| Formula | System | Functional | Remark | Standard reduction potential vs SHE [V] |
|---|---|---|---|---|
| aqueous half-reaction [Ru(C2H3N3)(H2O)5]³⁺ + e⁻ ⇌ [Ru(C2H3N3)(H2O)5]²⁺ | ligand, in any protonation state: 1,2,4-triazole | ωB97M-V/C-PCM//B3LYP-D4 with no outer waters and a literature proton hydration energy | the same calculation in ωB97M-V/SMD missed its lab check | 1.56 |
| 1e⁻/1H⁺ reduction of [WO2(OH)(H2O)3]⁺(aq) to [WO(OH)2(H2O)3]⁺(aq) | - | LC-ωPBE-D3(BJ)/SMD//B3LYP-D4 with no outer waters | the same calculation in ωB97M-V/SMD missed its lab check; the method's mean absolute error on like measurements is 0.44 V | -0.13 |
| aqueous half-reaction [Cu(C4H4O6)(H2O)3] + e⁻ ⇌ [Cu(C4H4O6)(H2O)2]⁻ + H2O | ligand, in any protonation state: L-tartrate | r2SCAN-D4/SMD//B3LYP-D4 with 12 explicit outer waters | the method's mean absolute error on like measurements is 0.30 V | -0.36 |
| aqueous half-reaction [SbOF(OH)4]²⁻ + 2 H⁺ + 2 e⁻ ⇌ [SbF(OH)4]²⁻ + H2O | - | r2SCAN-D4/SMD//B3LYP-D4 with no outer waters | the same calculation in ωB97M-V/SMD missed its lab check; the method's mean absolute error on like measurements is 0.26 V | 0.24 |
| aqueous half-reaction [VOCl(H2O)4]⁺ + e⁻ ⇌ [VCl(OH)2(H2O)3] | - | r2SCAN-D4/SMD//B3LYP-D4 with no outer waters and a literature proton hydration energy | the same calculation in ωB97M-V/SMD missed its lab check; the method's mean absolute error on like measurements is 0.26 V | -0.07 |
| aqueous half-reaction [RuO2F(OH)(H2O)] + H2O + 2 e⁻ ⇌ [RuF(OH)5]²⁻ | - | ωB97M-V/C-PCM//B3LYP-D4 with no outer waters and a literature proton hydration energy | the same calculation in ωB97M-V/SMD missed its lab check; a species may have a lower form | 0.80 |
| aqueous half-reaction [Sb(OH)5(H2O)] + 2 H⁺ + 2 e⁻ ⇌ [Sb(OH)3] + 3 H2O | - | ωB97M-V/SMD//B3LYP-D4 with no outer waters | this method missed its lab check; the method's mean absolute error on like measurements is 0.49 V | 0.81 |
| aqueous half-reaction [Mn(HO2)(H2O)5]²⁺ + e⁻ ⇌ [Mn(HO2)(H2O)5]⁺ | ligand, in any protonation state: peroxide | r2SCAN-D4/SMD//B3LYP-D4 with 12 explicit outer waters | the method's mean absolute error on like measurements is 0.30 V; spin-contaminated | 0.32 |
| aqueous half-reaction [PtCl3(OH)(H2O)2] + 2 e⁻ ⇌ [PtCl3(OH)]²⁻ + 2 H2O | - | LC-ωPBE-D3(BJ)/SMD//B3LYP-D4 with no outer waters and a literature proton hydration energy | the same calculation in ωB97M-V/SMD missed its lab check; the method's mean absolute error on like measurements is 0.44 V | 0.86 |
| aqueous half-reaction [Sn(H2PO4)(OH)3(H2O)2] + 2 H⁺ + 2 e⁻ ⇌ [Sn(HPO4)(H2O)3] + 2 H2O | ligand, in any protonation state: phosphate | LC-ωPBE-D3(BJ)/SMD//B3LYP-D4 with no outer waters | the same calculation in ωB97M-V/SMD missed its lab check; the method's mean absolute error on like measurements is 0.44 V | 0.26 |
| [MnF2(H2O)4]⁺(aq)/[MnF2(H2O)4](aq) half-cell | - | PBE0-D3(BJ)/SMD//B3LYP-D4 with no outer waters and a literature proton hydration energy | the same calculation in ωB97M-V/SMD missed its lab check; the method's mean absolute error on like measurements is 0.38 V | 0.63 |
| aqueous half-reaction [Cu(C2H8N2)2(H2O)]²⁺ + e⁻ ⇌ [Cu(C2H8N2)2]⁺ + H2O | ligand, in any protonation state: ethylenediamine | ωB97M-V/SMD//B3LYP-D4 with 12 explicit outer waters | the method's mean absolute error on like measurements is 0.19 V | -0.43 |
| aqueous half-reaction [SnF2(H2O)4]²⁺ + 2 e⁻ ⇌ [SnF2(H2O)] + 3 H2O | - | PBE0-D3(BJ)/SMD//B3LYP-D4 with 12 explicit outer waters | the method's mean absolute error on like measurements is 0.19 V | 0.27 |
| the aqueous half-reaction [VOF2(OH)(H2O)2] + H⁺ + e⁻ ⇌ [VOF2(H2O)3] | - | PBE0-D3(BJ)/SMD//B3LYP-D4 with no outer waters | the same calculation in ωB97M-V/SMD missed its lab check; the method's mean absolute error on like measurements is 0.38 V | 0.98 |
| aqueous half-reaction [Pd(OH)2(H2O)4]²⁺ + 2 H⁺ + 2 e⁻ ⇌ [Pd(H2O)4]²⁺ + 2 H2O | - | ωB97M-V/SMD//B3LYP-D4 with 12 explicit outer waters | the method's mean absolute error on like measurements is 0.19 V; a structure keeps a stray imaginary mode | 1.72 |
| aqueous half-reaction [Cu(N2H4)(H2O)5]²⁺ + e⁻ ⇌ [Cu(N2H4)(H2O)2]⁺ + 3 H2O | ligand, in any protonation state: hydrazine | LC-ωPBE-D3(BJ)/SMD//B3LYP-D4 with no outer waters and a literature proton hydration energy | the same calculation in ωB97M-V/SMD missed its lab check; the method's mean absolute error on like measurements is 0.44 V | 0.72 |